Simulation summary

According to LDA, a (001) film of Ba2CoN2 (about 13 Å thick (on the ordered crystal's own axes)) has a mean density of states in a window of roughly ±0.2 eV centred on E_F of 0.587 states/eV per atom, a spin polarization near the Fermi level of 79.26 % and a max. atomic spin moment m_s of 0.748 μB.
According to BEEF-vdW, the (101) surface of Ca5Ag4Zn [P4/mmm] (3.6 Å film) has a mean density of states in a window of roughly ±0.2 eV centred on E_F of 0.687 states/eV per atom.
At the r²SCAN+SOC level, the (11-20) surface of Ir3Ni [P-6m2] (8.1 Å film) shows a mean density of states in a window of roughly ±0.2 eV centred on E_F of 1.248 states/eV per atom.
At the PBEsol level, the (100) surface of Hf2TiNbN4 [I-4m2] (8.8 Å film) shows a mean density of states in a window of roughly ±0.2 eV centred on E_F of 0.437 states/eV per atom.
At the HSE06 level, the (11-20) surface of BaScIrO6 [P312] (8.0 Å film) shows a mean density of states in a window of roughly ±0.2 eV centred on E_F of 0.176 states/eV per atom, a spin polarization near the Fermi level of 100 % and a max. atomic spin moment m_s of 1.343 μB.
At the HSE06 level, the (100) surface of CaCu2Al2 [I4/mmm] (8.3 Å film) (remark: doubtful) shows a mean density of states in a window of roughly ±0.2 eV centred on E_F of 0.402 states/eV per atom.
According to HSE06, a (10-10)-cut slab of W-Ru compound WRu5 (approximately 8 Å in thickness, {11-20}-oriented in the parent hexagonal frame, iridium in place of the outermost ruthenium) has a mean density of states in a window of roughly ±0.2 eV centred on E_F of 0.652 states/eV per atom.
At the HSE06 level, the (110) surface of Sr4Cu2Al3 [C2/m] (11.7 Å film) shows a mean density of states in a window of roughly ±0.2 eV centred on E_F of 0.510 states/eV per atom.
At the HSE06 level, the (100) surface plane of magnesium lutetium germanide (MgLu2Ge2) [P4/mbm, tetragonal] (thickness t = 7.1 Å) (remark: doubtful) shows a mean density of states in a window of roughly ±0.2 eV centred on E_F of 0.258 states/eV per atom.
According to r²SCAN+rVV10, the (100) surface plane of V-Cr compound V5Cr [Cmmm, orthorhombic] (thickness t = 4.1 Å) has a mean density of states in a window of roughly ±0.2 eV centred on E_F of 1.495 states/eV per atom.
According to PBEsol, the (010) surface plane of Zr-Zn-Al compound Zr2ZnAl [Amm2, orthorhombic] (thickness t = 8.4 Å) has a mean density of states in a window of roughly ±0.2 eV centred on E_F of 1.273 states/eV per atom.
According to BEEF-vdW, the (110) surface of MnCo2Al [Fm-3m] (6.0 Å film) has a mean density of states in a window of roughly ±0.2 eV centred on E_F of 0.838 states/eV per atom, a spin polarization near the Fermi level of 10.95 % and a max. atomic spin moment m_s of 3.174 μB.
At the PBEsol level, the (11-20) surface of Ag6Cu [R-3] (11.2 Å film) shows a mean density of states in a window of roughly ±0.2 eV centred on E_F of 0.306 states/eV per atom.
According to LDA, the (110) surface plane of Y-Zn-In compound Y2ZnIn [P4/mmm, tetragonal] (thickness t = 10.1 Å) has a mean density of states in a window of roughly ±0.2 eV centred on E_F of 1.009 states/eV per atom.
According to PBEsol, K2NaZnF6 [Fm-3m] has a mean density of states in a window of roughly ±0.2 eV centred on E_F of 0.839 states/eV per atom, a Hill shear modulus of 19.62 GPa, a Young's modulus E in the Hill approximation of 51.36 GPa, an elastic stiffness coefficient c11 of 82.50 GPa, an elastic stiffness coefficient c12 of 25.91 GPa and an elastic stiffness coefficient c44 of 15.30 GPa.
At the vdW-DF-cx level, the (001) surface of TiTaSb [I4/mmm] (21.4 Å film) shows a mean density of states in a window of roughly ±0.2 eV centred on E_F of 0.766 states/eV per atom.
According to optPBE-vdW, the (010) surface of TiRu6Al5 [Cmmm] (19.0 Å film) has a mean density of states in a window of roughly ±0.2 eV centred on E_F of 0.806 states/eV per atom.
According to r²SCAN+SOC, the (101) surface plane of vanadium molybdenum boride (VMo2B2) [P4/mbm, tetragonal] (thickness t = 6.9 Å) has a mean density of states in a window of roughly ±0.2 eV centred on E_F of 0.549 states/eV per atom.
At the r²SCAN+D3(BJ) level, TaHfS2Se2 [P2/m, monoclinic] shows a mean density of states in a window of roughly ±0.2 eV centred on E_F of 0.332 states/eV per atom.
According to OFR2, the (001) surface plane of iron arsenide (FeAs4) [C2/m, monoclinic] (thickness t = 9.3 Å) has a mean density of states in a window of roughly ±0.2 eV centred on E_F of 0.544 states/eV per atom.
At the AM05 level, the (111) surface of Pd2P [Fm-3m] (16.3 Å film) shows a mean density of states in a window of roughly ±0.2 eV centred on E_F of 0.608 states/eV per atom.
At the SG4 level, a two-dimensional structure of nickel vanadium selenide (NiV2Se6) [C2/m, monoclinic] (1-layer) shows a mean density of states in a window of roughly ±0.2 eV centred on E_F of 0.319 states/eV per atom.
At the optB88-vdW level, the (100) surface of Sr2MnO3F [P4/nmm] (9.5 Å film) (remark: not the ground state) shows a mean density of states in a window of roughly ±0.2 eV centred on E_F of 0.099 states/eV per atom, a spin polarization near the Fermi level of 100 % and a max. atomic spin moment m_s of 3.533 μB.
According to r2SCAN, the Ca-Ni-Zn compound Ca2Ni2Zn [Immm, orthorhombic] has a mean density of states in a window of roughly ±0.2 eV centred on E_F of 0.504 states/eV per atom.
According to PBEsol, cesium cobalt sulfide (CsCo2S2) [I4/mmm, tetragonal] has a mean density of states in a window of roughly ±0.2 eV centred on E_F of 0.782 states/eV per atom, a spin polarization near the Fermi level of 41.27 % and a max. atomic spin moment m_s of 0.701 μB.
At the PBEsol level, the (111) surface of Mn8N [Fm-3m] (12.4 Å film) (remark: doubtful) shows a mean density of states in a window of roughly ±0.2 eV centred on E_F of 0.877 states/eV per atom, a spin polarization near the Fermi level of -27.76 % and a max. atomic spin moment m_s of 2.776 μB.
At the LDA level, a (110)-cut slab of Pd-Ni-Zn compound PdNi2Zn3 (roughly 8 Å in thickness, outermost Ni sites occupied by Pt) (remark: doubtful) shows a mean density of states in a window of roughly ±0.2 eV centred on E_F of 0.537 states/eV per atom.
According to PBEsol, the (110) surface plane of Y-Ir-Ni compound Y2IrNi [Fm-3m, cubic] (thickness t = 4.8 Å) has a mean density of states in a window of roughly ±0.2 eV centred on E_F of 0.635 states/eV per atom.
At the PBEsol level, the (10-10) surface plane of Fe-Co-Pt compound FeCo4Pt [P6/mmm, hexagonal] (thickness t = 10.4 Å) shows a mean density of states in a window of roughly ±0.2 eV centred on E_F of 0.915 states/eV per atom, a spin polarization near the Fermi level of -61.67 % and a max. atomic spin moment m_s of 2.704 μB.
At the vdW-DF level, PbZr2C MAX phase shows a mean density of states in a window of roughly ±0.2 eV centred on E_F of 0.428 states/eV per atom.
According to HSE06, the (010) surface plane of hafnium niobium molybdenum carbide (HfNb2MoC4) [C2/m, monoclinic] (thickness t = 6.3 Å) has a mean density of states in a window of roughly ±0.2 eV centred on E_F of 0.283 states/eV per atom.
According to r²SCAN+SOC, barium palladium copper antimonide (BaPdCuSb2) [P4/nmm, tetragonal] (remark: doubtful) has a mean density of states in a window of roughly ±0.2 eV centred on E_F of 0.352 states/eV per atom.